Computed values

We ran r²SCAN+D4 on YBCO-124 (Ba2YCu4O8) (remark: in its own antiferromagnetic order) and found that its magnetic moment is 0.00 μB per atom. When andradite (Ca3Fe2Si3O12) is calculated with HSEsol (remark: in its own antiferromagnetic order), the magnetic moment is 0.00 μB per atom.